Calculated properties

r2SCAN on HSE06 geometries predicts that Y on Hf's site next to a vacancy of O in HfO2 [Pca21] (charge 0, spin 1/2, on the O site with 3 Hf at a mean 2.10 Å, about C1 symmetry, nucleus: O with 4 Hf at 2.09 to 2.33 Å, 2.2 Å from the atom with the most spin) (remark: the electron may be partly the host's own; the sign means little, as η is near 1) has a CQ(¹⁷O) of 1.00 MHz.
rev-vdW-DF2//r2SCAN+rVV10 predicts that the reaction O-VCl3* + H2O + H2O → O-VCl2(OH)* + HCl + H2O (co-reactant's ligand exchange; following O-H* + VCl4 → O-VCl3* + HCl; the grafted V is bonded to one O and one OH of the surface) on α-cristobalite SiO₂(101) surface with a single-silanol density of 4.9 nm⁻² (surface supercell of 1.63 nm²) (remark: r2SCAN+rVV10 missed its lab check on barriers) has an activation energy with respect to the adsorbed reactant of 0.78 eV, a transition state energy with respect to the isolated reactants of -0.69 eV, a backward barrier from the adsorbed products of 0.02 eV and an overall activation energy, largest rise from any state to a later one, with desorption included of 1.50 eV.
ωB97M-V//ωB97X-D3(BJ) predicts that the gas-phase ion-pair formation e⁻ + Me2NNH2 → NMe2⁺ (rearranged) + NH2⁻ + e⁻ (parent molecule: 1,1-dimethylhydrazine) (remark: not checked against measurements) has a thermochemical onset at 0 K of 7.68 eV.
RPBE//rev-vdW-DF2 predicts that the reaction Mo((CH3)3CN)2(N(CH3)2)2* → Mo((CH3)3CN)2(CH3NCH2)(N(CH3)2)* + H* on Mo(110) precovered with 14.3 Si per nm² (1.75 nm² cell) has a saddle-point energy with respect to the gaseous reactant of 2.59 eV.
rev-vdW-DF2 predicts that the dissociation step *CHCCHC → *CHCCH + *C on the (100) facet of Rh has a r‡(C–C), breaking bond of 1.89 Å, an abs(ν_imag) at the TS, rigid slab of 313 1/cm, a net Bader charge on the adsorbate in the activated complex of -0.77 e and a change in forward activation energy on including zero-point energy of -0.06 eV.
r2SCAN on r2SCAN+rVV10 geometries predicts that a C atom (bonded to H and 2 C; one of 2 alike) of intact adsorbed RuCp2 on NiSi(010) (clean surface, Pnma indexing, b = shortest axis) (surface coverage 0.89 nm⁻²) (remark: the thin slab distorts; the surface is metastable, as it has a lower form; partly dissociated, with a bond stretched by over 18%) has a C Bader charge (ground state) of -0.03 e, a Bader charge on C in the core-hole state, including the charge of the hole of -1.26 e, a Bader electrons gained by the adsorbate upon core-hole creation (overestimates the charge transfer) of 0.70 and a spread of initial-state C 1s binding-energy shifts over like sites (maximum minus minimum) of 0.22 eV.
ωB97X-D3(BJ) gives the transition structure for formation of WO₂BrCl and BBr₂Cl via gas-phase ligand exchange of WO₂Cl₂ with BBr₃ (elementary reaction 1 of 2 in the spin-singlet route) a d(B–Cl) for the bond formed by the reaction of 2.34 Å and a B–Cl Mayer BO (bond made in the reaction) of 0.41.
binary-encounter-Bethe (BEB) theory on G0W0 levels//ωB97X-D3(BJ) predicts that gaseous SiCl2(OEt) (name: dichloro(ethoxo)silicon) (remark: not checked against measurements) has a total electron impact ionisation cross-section at 70 eV of 16.9 Å², a total electron impact ionisation cross-section at 100 eV of 16.4 Å², a total electron impact ionisation cross-section at 200 eV of 12.9 Å², a total electron impact ionisation cross-section at 500 eV of 7.49 Å² and a total electron impact ionisation cross-section at 1000 eV of 4.52 Å².